Calculated properties

Pb2Bi2SnTe2Se2S2 (space group R-3m, No. 166) by HSE06+D3 -> theoretical band gap 0.35 eV